First-principles data

Formula	Case	Method	Shortest O-Cu distance [Å]	Bader charge of the O solute [e]	Expansion normal to the boundary, relative to the clean one [Å]
O at the Σ13 (431)[-111] symmetric tilt grain boundary in fcc Cu	substituting for Cu, 1.02 solute atoms per nm²	r2SCAN	1.97	-1.10	-0.05